DFT results

clean amorphous HfO<sub>2</sub>, reaction MoO2Cl2 → MoO2Cl* + Cl* at a full inhibitor layer of aniline (bound by aniline → C6H6N* + H*; 1.7 per nm²), 1.19 nm² of surface per supercell by optB88-vdW//r²SCAN+rVV10 (remark: not checked against measurements; in the adsorbed product the ligand only bridges to the surface; one patch of a glass that a learned potential made) → reaction energy (from the separated reactants to the adsorbed products) -1.10 eV
TiN(111) terminated by a full O overlayer where the next N plane would sit, with one H per three O, reaction Ru(cymene)(chd) → Ru(cymene)* + chd (with further changes of bonds; Ru(cymene)(chd) = (1,3-cyclohexadiene)(p-cymene)ruthenium), 0.93 nm² of surface per supercell by rev-vdW-DF2//r²SCAN+rVV10 (remark: not checked against measurements) → reaction energy (from the separated reactants to the separated products, with the surface annealed) 0.68 eV
dehydrated amorphous SiO<sub>2</sub> with 1.4 free OH groups per nm² and strained, exposed Si atoms, reaction C6H6N* + H2 → aniline + H* at a full inhibitor layer of aniline (bound by aniline → C6H6N* + H*; 1.4 per nm²), 1.45 nm² of surface per supercell by rev-vdW-DF2//r²SCAN+rVV10 (remark: r2SCAN+rVV10 missed its lab check on layers' densities and losses; one patch of a glass that a learned potential made; the slab has a lower form) → reaction energy (from the separated reactants to the adsorbed products) 0.55 eV, reaction energy (from the separated reactants to the separated products) 1.06 eV, reaction energy (from the separated reactants to the separated products, with the surface annealed) 0.87 eV, desorption energy of the gaseous product 0.51 eV
bare Cu(111), reaction RuO4 → RuO4* (between the inhibitors) at a full inhibitor layer of butyltrihydroxysilane (bound by Si(nBu)(OH)3 → SiC4H11O3* + ½ H2; 5.4 per nm²), less one molecule per cell,, 1.48 nm² cell by r²SCAN+rVV10 (remark: not checked against measurements; the inhibitors move aside, over an unknown barrier; the reference layer relaxed to a lower form) → reaction energy (from the separated reactants to the adsorbed products) -2.28 eV